With r²SCAN+D3(BJ), we obtain for Bi₄S₃ [No. 166] (lattice fixed to that of Sb₄S₃) an electronic density of states near the Fermi level (within about 0.4 eV) of 0.180 states/eV per atom. Calculations on Sn₃Ti₂Se₇Te₃ [No. 156] with DFT (LDA) yield an electronic density of states near the Fermi level (within about 0.4 eV) of 0.410 states/eV per atom. With DFT-PBEsol, we obtain for CoCuO₄ [No. 109] an electronic density of states near the Fermi level (within about 0.4 eV) of 0.688 states/eV per atom, a spin polarisation in the vicinity of the Fermi level of -22.35 % and a largest on-site spin moment of 0.914 μB. Calculations on Zn₂In₂GaGe [No. 2] (P1̄-type order, 67% pairs of dissimilar atoms) with SOGGA yield an electronic density of states near the Fermi level (within about 0.4 eV) of 0.361 states/eV per atom. Calculations on Zn5Ir6Al [Immm] with N12 yield an electronic density of states near the Fermi level (within about 0.4 eV) of 0.720 states/eV per atom. With DFT (LDA), we obtain for MnPb2 [I4/mcm] (on the lattice of MnSn2) an electronic density of states near the Fermi level (within about 0.4 eV) of 0.673 states/eV per atom, a spin polarisation in the vicinity of the Fermi level of -20.01 %, a largest on-site spin moment of 2.082 μB, an E_MCA (positive: easy axis, negative: easy plane) of -0.174 meV atom⁻¹, a K_MCA (> 0 for an easy axis) of -1.541 MJ/m³ and an orbital moment m_orb of the most strongly magnetic element of 0.058 μB. With DFT-HSE06, we obtain for ordered Hf₁.₅Ti₀.₅TaN₃ [No. 156] an electronic density of states near the Fermi level (within about 0.4 eV) of 0.184 states/eV per atom. With BEEF-vdW, we obtain for Sn6P3Se4S2 [C2/m] an electronic density of states near the Fermi level (within about 0.4 eV) of 0.238 states/eV per atom. Calculations on Co2Pt5Pd3Si5 [R3m] with DFT-r2SCAN yield an electronic density of states near the Fermi level (within about 0.4 eV) of 0.488 states/eV per atom, a spin polarisation in the vicinity of the Fermi level of -14.18 % and a largest on-site spin moment of 1.755 μB. Calculations on Pd2Pt7AuAg [Cm] (+0.5% biaxial strain in the (010) plane) with r²SCAN-L yield an electronic density of states near the Fermi level (within about 0.4 eV) of 1.284 states/eV per atom. With EV93, we obtain for CaGeTe2O8 [R-3m] an electronic density of states near the Fermi level (within about 0.4 eV) of 0.224 states/eV per atom. With DFT-PBEsol, we obtain for IrCoNi₂Al₄ [No. 69] an electronic density of states near the Fermi level (within about 0.4 eV) of 0.490 states/eV per atom and a ΔE relative to the Pmm2 configuration of 2.333 meV atom⁻¹.